First-principles data

SOGGA run on V3CrMn in No. 15 finished: density of states within about 0.4 eV of the Fermi energy = 0.811 states/eV per atom
r²SCAN+rVV10 run on CoPt2Al4 in R-3m, neutral Pt vacancy, 28-atom cell finished: density of states within about 0.4 eV of the Fermi energy = 0.242 states/eV per atom
AM05 run on HfMnPd6 in No. 194 finished: density of states within about 0.4 eV of the Fermi energy = 0.692 states/eV per atom, spin polarisation near the Fermi level = 14.86 %, maximum spin magnetic moment on a single atom = 3.728 μ_B
r²SCAN+SOC run on Ti2TaW2N5 in No. 156, neutral Ta vacancy, 40-atom cell finished: density of states within about 0.4 eV of the Fermi energy = 0.404 states/eV per atom
HSE03 run on CaHfIr in P4/nmm finished: density of states within about 0.4 eV of the Fermi energy = 0.803 states/eV per atom
rVV10 run on NbCuSe2 in P63mc, neutral Cu interstitial, 32-atom cell finished: density of states within about 0.4 eV of the Fermi energy = 0.242 states/eV per atom
PBEsol run on Ru2RhNi2Al5 in No. 99, neutral Ru vacancy (14-fold site), 40-atom cell finished: density of states within about 0.4 eV of the Fermi energy = 0.427 states/eV per atom
BLYP run on Zr2CoNi in No. 11 finished: density of states within about 0.4 eV of the Fermi energy = 0.809 states/eV per atom
PBEsol run on SrMgZn2Si2 in C2/m finished: density of states within about 0.4 eV of the Fermi energy = 0.217 states/eV per atom
r2SCAN run on Zr4AlAs in No. 124, neutral N at an interstitial site, 24-atom cell finished: density of states within about 0.4 eV of the Fermi energy = 0.621 states/eV per atom
r2SCAN run on Sr3Ti2RuO9 in No. 65 finished: density of states within about 0.4 eV of the Fermi energy = 0.119 states/eV per atom, spin polarisation near the Fermi level = -80.42 %, maximum spin magnetic moment on a single atom = 1.239 μ_B
optPBE-vdW run on YCu3P2 in P-1, neutral Cu interstitial, 24-atom cell finished: density of states within about 0.4 eV of the Fermi energy = 0.249 states/eV per atom
PBEsol run on Ti4TaRu3Cu2 in Cm, neutral Ta-on-Ti antisite (site 4 of 4), 30-atom cell finished: density of states within about 0.4 eV of the Fermi energy = 0.670 states/eV per atom
r2SCAN run on Y3C in No. 71 finished: density of states within about 0.4 eV of the Fermi energy = 1.026 states/eV per atom
BLYP run on Ca3TaNb3N8 in No. 166, P incorporated on the N sublattice (3-fold site), 12.5% P finished: density of states within about 0.4 eV of the Fermi energy = 0.284 states/eV per atom
r2SCAN run on Au2Zn3Sn2 in No. 194, Ga incorporated on the Sn sublattice, 1 in 12 finished: density of states within about 0.4 eV of the Fermi energy = 0.301 states/eV per atom
r²SCAN+SOC run on Ba2MgZn3Si4 in No. 115, Pb incorporated on the Si sublattice (site 1 of 3), 25% Pb finished: density of states within about 0.4 eV of the Fermi energy = 0.182 states/eV per atom
r2SCAN run on SrCa3Au4 in No. 123, neutral H at an interstitial site, 32-atom cell finished: density of states within about 0.4 eV of the Fermi energy = 0.561 states/eV per atom
mBEEF run on ZrTaNb2 in No. 123 finished: density of states within about 0.4 eV of the Fermi energy = 1.463 states/eV per atom
PBEsol run on tetragonal Cu3AsS4, In incorporated on the As sublattice, 1 in 4 finished: density of states within about 0.4 eV of the Fermi energy = 0.391 states/eV per atom
rev-vdW-DF2 run on VW2B2 in No. 127, neutral H at an interstitial site, 30-atom cell finished: density of states within about 0.4 eV of the Fermi energy = 0.454 states/eV per atom
PBEsol run on LaAu5 in P6/mmm, Ba substituting for La, 1 in 6 finished: density of states within about 0.4 eV of the Fermi energy = 0.509 states/eV per atom
rev-vdW-DF2 run on Pt5NiP in P4/mmm, Sb substituting for P, 1 in 4 (remark: not the ground state; doubtful) finished: density of states within about 0.4 eV of the Fermi energy = 1.143 states/eV per atom
r²SCAN+rVV10 run on TaNi6Ga in No. 187, neutral Ni vacancy (site 2 of 2), 24-atom cell finished: density of states within about 0.4 eV of the Fermi energy = 0.597 states/eV per atom
LDA run on titanium(III) oxide in No. 71, N incorporated on the O sublattice (site 1 of 2), 1 in 27 finished: density of states within about 0.4 eV of the Fermi energy = 0.509 states/eV per atom
N12 run on Ba2Ag4SbAs3 in No. 21 finished: density of states within about 0.4 eV of the Fermi energy = 0.311 states/eV per atom
r²SCAN+rVV10 run on PdNiAuIn2 in No. 156, neutral Pd-on-In antisite (next to 3 Au and 6 Pd), 30-atom cell finished: density of states within about 0.4 eV of the Fermi energy = 0.466 states/eV per atom
r2SCAN run on Zr3Co8In in No. 156, Hf incorporated on the Zr sublattice (next to 12 Co and 4 Zr), 11.1% Hf finished: density of states within about 0.4 eV of the Fermi energy = 0.977 states/eV per atom, spin polarisation near the Fermi level = -44.37 %, total magnetic moment per cell = 28.17 μ_B, maximum spin magnetic moment on a single atom = 1.543 μ_B
PBEsol run on La2PtZn3Ga4 in P-4m2 finished: density of states within about 0.4 eV of the Fermi energy = 0.448 states/eV per atom
TM run on BaLaZn2Si2 in P-3m1 finished: density of states within about 0.4 eV of the Fermi energy = 0.533 states/eV per atom
HSE06 run on NpAl4 in No. 74, In incorporated on the Al sublattice (11-fold site), 6.25% In (remark: not the ground state) finished: density of states within about 0.4 eV of the Fermi energy = 0.299 states/eV per atom, spin polarisation near the Fermi level = -1.03 %, total magnetic moment per cell = 16.19 μ_B, maximum spin magnetic moment on a single atom = 3.625 μ_B
r2SCAN run on bcc Fe in Im-3m, W substituting for Fe, 1 in 32 finished: density of states within about 0.4 eV of the Fermi energy = 0.725 states/eV per atom, spin polarisation near the Fermi level = -47.71 %, total magnetic moment per cell = 77.99 μ_B, maximum spin magnetic moment on a single atom = 2.783 μ_B